Calculations on Ba2RhPdSn4 (space group #38) (at 6 GPa) with PBEsol+DMFT yield a largest lasting moment of a d shell in the paramagnet of 0.015 μB, a largest instantaneous moment of a d shell of 1.081 μB and a mass enhancement of the quasiparticles of 1.019.
With PBEsol+DMFT, we obtain for Rb2FeF5 (space group P4/mmm) (+3% uniaxial strain along [001], other dimensions held) a largest lasting moment of a d shell in the paramagnet of 4.799 μB and a largest instantaneous moment of a d shell of 4.818 μB.
Calculations on Sc4RhAu2Ga (space group #166) (at 6 GPa) with PBEsol+DMFT yield a largest lasting moment of a d shell in the paramagnet of 0.030 μB, a largest instantaneous moment of a d shell of 1.174 μB and a mass enhancement of the quasiparticles of 1.008.
Calculations on Fe9Co2Pd (space group #123) with PBEsol+DMFT yield a largest lasting moment of a d shell in the paramagnet of 2.338 μB and a largest instantaneous moment of a d shell of 2.640 μB.
With PBEsol+DMFT, we obtain for CoIn2TiO6 (space group R3) (+1.5% biaxial strain in the (0001) plane) a largest lasting moment of a d shell in the paramagnet of 2.854 μB and a largest instantaneous moment of a d shell of 2.881 μB.
Calculations on Sr2Mn2CP2 (space group C2/m) with PBEsol+DMFT yield a largest lasting moment of a d shell in the paramagnet of 0.494 μB, a largest instantaneous moment of a d shell of 1.985 μB and a mass enhancement of the quasiparticles of 1.435.
With PBEsol+DMFT, we obtain for NiAgF4 (space group #65) a largest lasting moment of a d shell in the paramagnet of 1.854 μB and a largest instantaneous moment of a d shell of 1.896 μB.
With PBEsol+DMFT, we obtain for CdMgTiSe4 (space group I-4) a largest lasting moment of a d shell in the paramagnet of 0.000 μB and a largest instantaneous moment of a d shell of 1.475 μB.